DFT results

compound, symmetry, method, total magnetic moment per atom [μB/atom]
L21 Cu₂NiSn, -, RPBE, 0.00
Mn₃Sn, P6₃/mmc, RPBE, 0.59